Calculations on the (1 0 0) surface of AlCoRu in I4mm, tetragonal (5.7 Å film) with DFT (PBEsol) yield a mean distance to the closest neighbouring atom of 2.462 Å, a slab thickness d between the centres of the outermost atoms of 4.131 Å and a smallest interatomic separation of 2.447 Å. With DFT (PBE), we obtain for the (11-20) surface of WC-type MoN in P-6m2, hexagonal (4.3 Å film) a mean distance to the closest neighbouring atom of 2.090 Å, a slab thickness d between the centres of the outermost atoms of 2.717 Å and a smallest interatomic separation of 2.062 Å.